At the DFT (r2SCAN) level, a Ga atom (neighbours O at 1.86, 1.89 and 1.91 Å; H at 1.63 Å; nearest metal Zn at 2.69 Å; 1.63 Å from the defect) at an O vacancy holding one H (charge -1; as H on metal; the missing O was bonded to 1 In, 1 Ga and 1 Zn; nearest metals In at 1.5 Å, Ga at 1.7 Å, Zn at 1.9 Å, Zn at 3.4 Å and Zn at 3.4 Å) in low-density amorphous InGaZnO4 (5.24 g/cm³) (remark: such values missed their lab check; a learned potential made the glass; metals trap two of the electrons, and in HSE06 such forms are almost never as stable as charge +1) shows a C_Q (e²qQ/h) of ⁷¹Ga of 31.0 MHz and an electric field gradient asymmetry parameter of 0.32.
At the HSE06 on r2SCAN geometries level, a Ga atom (bonded to 5 O; 3.75 Å from the defect) at an O vacancy holding one H (charge +1; as H on metal; the missing O was bonded to 3 Ga; nearest metals Ga at 1.8 Å, Ga at 2.0 Å, Ga at 2.3 Å, Ga at 3.1 Å and Ga at 3.2 Å) in Ga2O3 in the amorphous phase (remark: such values missed their lab check; a learned potential made the glass; the sign means little, as η is near 1) shows a C_Q (e²qQ/h) of ⁷¹Ga of 20.4 MHz.
At the LAK on r2SCAN geometries level, a Ga atom (bonded to 4 O; 3.81 Å from the defect) at an O vacancy holding one H (charge +1; as H on metal; the missing O was bonded to 2 In and 1 Ga; nearest metals In at 1.8 Å, In at 2.0 Å, Ga at 2.8 Å, In at 3.6 Å and Ga at 3.7 Å) in amorphous InGaO_x (In/Ga = 1/1) (remark: such values missed their lab check; a learned potential made the glass; includes a lasting rearrangement of the glass) shows a C_Q (e²qQ/h) of ⁷¹Ga of -10.8 MHz.
At the HSE06 on r2SCAN geometries level, a Ga atom (bonded to 4 O; to 5 O without the defect; 3.85 Å from the defect) at interstitial H (charge +1; as a hydroxyl; nearest metals Ga at 2.3 Å, Ga at 2.4 Å, Ga at 2.6 Å, Zn at 2.7 Å and In at 2.7 Å) in amorphous indium gallium zinc oxide with an atomic ratio of In:Ga:Zn = 2:2:1 (remark: such values missed their lab check; a learned potential made the glass; the sign means little, as η is near 1) shows a C_Q (e²qQ/h) of ⁷¹Ga of 15.1 MHz.